DFT results

Task: estimate the r2SCAN+rVV10 result for NbOF3 (Cmcm, #63).
Answer: mean phonon frequency (Nb) 273 cm-1, mean phonon frequency (O) 433 cm-1 and mean phonon frequency (F) 304 cm-1

Task: estimate the r2SCAN result for monoclinic SiP2O7.
Answer: mean phonon frequency (Si) 504 cm-1, mean phonon frequency (P) 675 cm-1 and mean phonon frequency (O) 576 cm-1

Task: estimate the r2SCAN+rVV10 result for α-PbO (P4/nmm, #129).
Answer: mean phonon frequency (Pb) 95 cm-1 and mean phonon frequency (O) 350 cm-1

Q: What does r2SCAN give for HoSeF (Pnma)?
A: The mean phonon frequency (Ho) is 117 cm-1, the mean phonon frequency (Se) is 141 cm-1 and the mean phonon frequency (F) is 288 cm-1.

Task: estimate the r2SCAN result for Sr2GdRuO6 (P2_1/c, #14).
Answer: mean phonon frequency (Sr) 125 cm-1, mean phonon frequency (Gd) 147 cm-1, mean phonon frequency (Ru) 267 cm-1 and mean phonon frequency (O) 384 cm-1

Q: What does r2SCAN+rVV10 give for C2H5Cl3O (Pca2_1, #29)?
A: The mean phonon frequency (C) is 693 cm-1, the mean phonon frequency (H) is 1688 cm-1, the mean phonon frequency (O) is 447 cm-1 and the mean phonon frequency (Cl) is 178 cm-1.

Task: estimate the r2SCAN result for NiAs-type CoSb.
Answer: mean phonon frequency (Co) 191 cm-1 and mean phonon frequency (Sb) 134 cm-1

Task: estimate the r2SCAN result for Ti7TaN8 (Fm-3m).
Answer: mean phonon frequency (Ti) 238 cm-1, mean phonon frequency (Ta) 138 cm-1 and mean phonon frequency (N) 531 cm-1

Task: estimate the r2SCAN+rVV10 result for LuBiCl6 (C2, #5).
Answer: mean phonon frequency (Lu) 100 cm-1, mean phonon frequency (Bi) 83 cm-1 and mean phonon frequency (Cl) 162 cm-1

Task: estimate the r2SCAN+U result for Ba2YFe3O8 (P4/mmm, #123).
Answer: mean phonon frequency (Ba) 117 cm-1, mean phonon frequency (Y) 167 cm-1, mean phonon frequency (Fe) 254 cm-1 and mean phonon frequency (O) 382 cm-1

Task: estimate the r2SCAN result for TlF3 (Pnma).
Answer: mean phonon frequency (Tl) 116 cm-1 and mean phonon frequency (F) 274 cm-1

Task: estimate the r2SCAN result for KNaPrNbO5 (P4/nmm, #129).
Answer: mean phonon frequency (K) 101 cm-1, mean phonon frequency (Na) 229 cm-1, mean phonon frequency (Pr) 136 cm-1, mean phonon frequency (Nb) 275 cm-1 and mean phonon frequency (O) 405 cm-1

Q: What does r2SCAN give for SrNb4O6 (P4/mmm, #123)?
A: The mean phonon frequency (Sr) is 88 cm-1, the mean phonon frequency (Nb) is 220 cm-1 and the mean phonon frequency (O) is 418 cm-1.

Q: What does r2SCAN+rVV10 give for Hg3CdSe4 (Pmn21)?
A: The mean phonon frequency (Hg) is 57 cm-1, the mean phonon frequency (Cd) is 97 cm-1 and the mean phonon frequency (Se) is 146 cm-1.

Task: estimate the r2SCAN+U result for FeTiTaO6 (P4_2nm, #102).
Answer: mean phonon frequency (Fe) 235 cm-1, mean phonon frequency (Ti) 287 cm-1, mean phonon frequency (Ta) 155 cm-1 and mean phonon frequency (O) 445 cm-1

Q: What does r2SCAN+rVV10 give for HgBeTe2 (Cm, #8)?
A: The mean phonon frequency (Hg) is 64 cm-1, the mean phonon frequency (Be) is 402 cm-1 and the mean phonon frequency (Te) is 114 cm-1.

Q: What does r2SCAN give for Ba2CuTaO6 (Fm-3m, #225)?
A: The mean phonon frequency (Ba) is 120 cm-1, the mean phonon frequency (Cu) is 222 cm-1, the mean phonon frequency (Ta) is 172 cm-1 and the mean phonon frequency (O) is 387 cm-1.

Task: estimate the r2SCAN result for Na2PdS2 (Cmc21).
Answer: mean phonon frequency (Na) 150 cm-1, mean phonon frequency (Pd) 153 cm-1 and mean phonon frequency (S) 234 cm-1

Q: What does r2SCAN give for RbAsF6 (R-3, #148)?
A: The mean phonon frequency (Rb) is 74 cm-1, the mean phonon frequency (As) is 349 cm-1 and the mean phonon frequency (F) is 344 cm-1.

Task: estimate the r2SCAN+rVV10 result for C12H8MnN2O4 (C2/c).
Answer: mean phonon frequency (N) 712 cm-1, mean phonon frequency (H) 1679 cm-1, mean phonon frequency (Mn) 175 cm-1, mean phonon frequency (C) 878 cm-1 and mean phonon frequency (O) 487 cm-1

Q: What does r2SCAN give for GeTa2O6 (Cc)?
A: The mean phonon frequency (Ge) is 175 cm-1, the mean phonon frequency (Ta) is 181 cm-1 and the mean phonon frequency (O) is 445 cm-1.

Q: What does r2SCAN give for Rb3CoO2 (Pnma)?
A: The mean phonon frequency (Rb) is 79 cm-1, the mean phonon frequency (Co) is 192 cm-1 and the mean phonon frequency (O) is 315 cm-1.

Task: estimate the r2SCAN result for CuTiF6 (P-1).
Answer: mean phonon frequency (Cu) 209 cm-1, mean phonon frequency (Ti) 357 cm-1 and mean phonon frequency (F) 295 cm-1

Q: What does r2SCAN+rVV10 give for CuSbS3 (R-3)?
A: The mean phonon frequency is 211 cm-1, the Debye temperature of the mean phonon frequency is 405 K, the widest phonon gap is 58 cm-1, the zero point energy is 39.3 meV/atom and the isochoric specific heat at 298 K is 0.401 J/(g K).